First-principles data

## methylated amorphous SiO2 with 2.8 × 10¹⁴ Si-CH3/cm² and 1.4 × 10¹⁴ OH/cm² (SiOCH model), diethyl disulfide adsorbed, 1.45 nm² periodic slab model
r²SCAN+rVV10 results
remark: not checked against measurements; one patch of a glass that a learned potential made; the slab may have a lower form
molecular adsorption energy, E(surface + molecule) − E(surface) − E(molecule): -0.75 eV